Computed values

Calculations on FrKF2 (R-3m) (-3.6% biaxial strain in the (0001) plane) with r²SCAN yield a calculated band-gap energy of 6.0 eV.